First-principles data

- pristine Ru(0001), surface Ru atom (bonded to H and 9 Ru, and to C of the adsorbate; level with the adsorbate-free surface's top heavy atom; one of 3 alike) beside reacted (benzene)(1,3-cyclohexadiene)ruthenium (split into C12H13Ru (on Ru) and H (on Ru)), adsorption density 0.99 nm⁻²: RPBE ΔSCF on r2SCAN+rVV10 geometries (remark: its lab check passed, but had no case like this; other products may be lower) Ru 3d5/2 core-level binding energy (CLBE, Fermi-level reference, aligned to one measured peak) 279.77 eV, Ru 3d5/2 BE shift from the substrate signal -0.23 eV